{"formula": "Co4Ge4ScSn2", "sg": "I-42m, No. 121", "xc": "DFT (r2SCAN)", "free-carrier plasma energy without interband screening [eV]": 2.56, "lowest bare plasma energy over all polarisations [eV]": 2.06, "position of the lowest plasmon resonance [eV]": 17.31, "total solar absorptance of an opaque surface [%]": 51, "visible light transmittance of a 10 nm film [%]": 19, "hyperbolic window width [eV]": 0.00}